First-principles data

## low-cristobalite SiO2(101) carrying 4.9 single silanol (≡Si–OH) sites per nm², etch step (*CH2)SiF(CH3)2 + H2O(g) → *CH3 + SiF(CH3)2(OH)(g) (H2O breaking the last Si-C back bond), simulation cell of 1.63 nm²
HSE06-D3(BJ)//r²SCAN+rVV10 results
calculated electronic band gap of the thin slab prior to the step, with surface states included: 7.31 eV
HOMO level of the slab before the etch step (E_vac = 0): -8.31 eV
vacuum-aligned LUMO level of the starting slab: -1.00 eV
calculated electronic band gap of the thin slab in the transition structure, with surface states included: 6.77 eV
calculated E_g (thin slab with surface states, after the step, any gaseous product desorbed): 7.49 eV
highest occupied energy level of the slab relative to vacuum after the reaction step and removal of any gaseous product: -8.81 eV

## Ge(110), with one H on each top Ge atom, etch step (*Ge)(*GeH)GeF2 + HF(g) + HF(g) → (*Ge)GeF3 + *GeH2 + HF(g) (HF breaking the Ge-Ge chain bond, with a second HF as the proton's relay; once the site has reacted with 1 HF), 1.36 nm² cell
HSE06-D3(BJ)//r²SCAN+rVV10 results
remark: its k-points omit Γ, so the gap may be too wide
calculated electronic band gap of the thin slab prior to the step, with surface states included: 2.40 eV
HOMO level of the slab before the etch step (E_vac = 0): -5.41 eV
vacuum-aligned LUMO level of the starting slab: -3.01 eV
calculated electronic band gap of the thin slab in the transition structure, with surface states included: 1.39 eV
calculated E_g (thin slab with surface states, after the step, any gaseous product desorbed): 2.16 eV
highest occupied energy level of the slab relative to vacuum after the reaction step and removal of any gaseous product: -5.67 eV